Calculated properties

When the isolated neutral S–Co diatomic system (lowest state found, head-on (180° c.m. scattering), c.m. energies) is calculated with scalar-relativistic CCSD(T) (remark: not checked against measurements), the internuclear separation at closest approach for E = 1000 eV is 0.4704 Å.

We ran scalar-relativistic MP2 on the isolated neutral Ru–Pt diatomic system (lowest state found, head-on (180° c.m. scattering), c.m. energies) (remark: not checked against measurements; lacks spin-orbit coupling, which matters here; far from CCSD(T), as second order isn't enough) and found that its internuclear separation at closest approach for E = 1 eV is 1.774 Å, its internuclear separation at closest approach for E = 3 eV is 1.715 Å and its internuclear separation at closest approach for E = 10 eV is 1.592 Å.

When the isolated neutral Ne–Sn diatomic system (lowest state found, head-on (180° c.m. scattering), c.m. energies) is calculated with scalar-relativistic PBE0 (remark: not checked against measurements), the internuclear separation at closest approach for E = 1 eV is 2.051 Å, the internuclear separation at closest approach for E = 3 eV is 1.770 Å, the internuclear separation at closest approach for E = 10 eV is 1.478 Å, the internuclear separation at closest approach for E = 30 eV is 1.232 Å, the internuclear separation at closest approach for E = 100 eV is 0.974 Å and the internuclear separation at closest approach for E = 300 eV is 0.725 Å.

When the isolated neutral Re–Hg diatomic system (lowest state found, head-on (180° c.m. scattering), c.m. energies) is calculated with scalar-relativistic PBE0 (remark: not checked against measurements; lacks spin-orbit coupling, which matters here), the internuclear separation at closest approach for E = 1 eV is 2.375 Å, the internuclear separation at closest approach for E = 3 eV is 2.144 Å, the internuclear separation at closest approach for E = 10 eV is 1.859 Å, the internuclear separation at closest approach for E = 30 eV is 1.577 Å and the internuclear separation at closest approach for E = 100 eV is 1.272 Å.